DFT results

SevenNet-l3i5 (machine-learned potential) gives C substituting for O (site 1 of 4) in BaNb7O9 (space group P4/mmm) (1 in 18) a substitution energy of 5.39 eV.
vdW-DF2 gives substitutional Co on the Al site in AlWO₄ (space group C2/m) (25% Co) (remark: doubtful) a net spin moment of the cell of 0.001 μB.